r2SCAN ΔSCF on r2SCAN+rVV10 geometries gives a surface O atom (bonded to Si, and to Si of the adsorbate; 0.4 Å below the adsorbate-free surface's top heavy atom) beside the adsorbed product of the step O-H* + Si2Cl6 → O-Si(SiCl3)Cl2* + HCl (SiCl3 = trichlorosilyl) on am-SiO2 with a surface OH concentration of 4.1 per nm² (surface coverage 0.69 nm⁻²) (remark: its lab check passed, but had no case like this; one small patch, and a learned potential made the glass; the surface is metastable, as it has a lower form; the product may have lower forms) an O 1s binding energy (referenced to the vacuum level of the adsorbate-free surface, calibrated to one measured line) of 538.29 eV, an O 1s binding energy shift relative to the substrate peak of 0.09 eV, an initial-state O 1s chemical shift referenced to the substrate signal of 0.25 eV and a final-state term of ΔEB(O 1s) relative to the substrate peak of -0.16 eV.